First-principles data

With r2SCAN, we obtain for a Ga atom (neighbours O at 1.89, 1.95, 2.04 and 2.04 Å; H at 1.58 Å; nearest metal Ga at 2.89 Å; 1.58 Å from the defect) at interstitial H (charge -1; as H on metal; nearest metals Ga at 1.6 Å, In at 2.7 Å, Zn at 2.8 Å, In at 3.1 Å and Ga at 3.5 Å) in amorphous 2:2:1 indium-gallium-zinc oxide (remark: such values missed their lab check; a learned potential made the glass; usually not the lowest form at this charge; includes a lasting rearrangement of the glass) a quadrupole coupling C_Q of ⁷¹Ga of -29.2 MHz and a field-gradient asymmetry η of 0.15.
With r2SCAN, we obtain for Pca2_1 Hf0.5Zr0.5O2:(Al,Y) with 3.12% Al and 3.12% Y on the cation sublattice and 1.56% charge-compensating V_O on the O sublattice (zero external stress, one special quasi-random Hf15Zr15AlYO63 cell, domain-wall-free switching with interchange of the spacer and polar layers) (remark: not checked against measurements) an energy of the reversed state relative to the start, with the dopants left in place of 21.8 meV per formula unit and a spontaneous polarization (half the charge switched along c) of 44.0 μC/cm².